At the HSE06 level, Li₆CuB₄O₁₀ in P1̄ shows a calculated band gap of 4.0 eV.

According to HSE06, KPuIrO<sub>6</sub> in C2/m has a calculated band gap of 0.0 eV.

According to r2SCAN, La2MgCu in P4/mmm has a calculated band gap of 0.0 eV.

At the HSE06 level, CuMnO3 in P-1 shows a calculated band gap of 2.3 eV.

According to HSE06, NdCrOS<sub>2</sub> in C2/m (remark: 4f levels left out) has a calculated band gap of 1.2 eV.

At the r2SCAN+rVV10 level, KLaPaS<sub>4</sub> in Imma shows a calculated band gap of 0.5 eV.

At the HSE06 level, LaPdAlGe2 in I-4m2 shows a calculated band gap of 0.0 eV.

At the HSE06 level, CmSiS<sub>3</sub> in P2<sub>1</sub>/c shows a calculated band gap of 3.0 eV.

According to HSE06, HoAsO4 in I41/amd (remark: 4f levels left out) has a calculated band gap of 6.1 eV.

According to HSE06, LiBa<sub>4</sub>Np<sub>3</sub>O<sub>12</sub> in Im-3m has a calculated band gap of 3.1 eV.

At the r2SCAN+rVV10 level, Cs<sub>3</sub>ICl<sub>6</sub> in Pbam shows a calculated band gap of 2.4 eV.

At the HSE06 level, CsAg<sub>3</sub>TiSe<sub>4</sub> in P-43m shows a calculated band gap of 2.1 eV.

At the r2SCAN+U level, Pu<sub>3</sub>Cl<sub>3</sub>F<sub>5</sub> in P-62m shows a calculated band gap of 0.0 eV.

According to r2SCAN, Gd<sub>5</sub>O<sub>4</sub>(TeO<sub>3</sub>)<sub>2</sub>I<sub>3</sub> in C2/m has a calculated band gap of 2.9 eV.

According to r2SCAN, ZrCrCo<sub>4</sub> in F-43m has a calculated band gap of 0.0 eV.

At the HSE06 level, LiRaRhF<sub>6</sub> in P312 shows a calculated band gap of 4.6 eV.